## CaNi2O3(O2) [Pmmn], (001) surface plane, 2 O termination above Ca and O, from the bulk band edges
HSE06 results
E_vac − E_VBM: 7.69 eV

## CaLa2TiO6 (10-1) [P21/c], O termination above O and O, from the bulk band edges
r2SCAN results
E_vac − E_VBM: 5.72 eV